With WC, we obtain for tetragonal Ta₂WRu (space group P4/mmm) (remark: doubtful: it includes the strain energy of another functional's geometry) a formation energy of -0.28 eV per atom.
With PBE+D3(BJ), we obtain for a neutral La vacancy (V_La) in tetragonal La₄InSnGe₄ (space group P4/m) (relative to the pure elements, supercell of 30 atoms) (remark: doubtful: it includes the strain energy of another functional's geometry) a formation energy of 3.83 eV.
Calculations on the (100) orthorhombic ZnGeN₂ surface (space group Pna2₁) (5.5 Å thin film) with DFT (PBEsol) yield an ionization potential of 5.74 eV.
With PET-MAD-S 1.6 (machine-learned potential), we obtain for tetragonal ordered Sc₀.₅In₀.₅N (space group I4₁/amd) a volume of 11.9 Å³ per atom.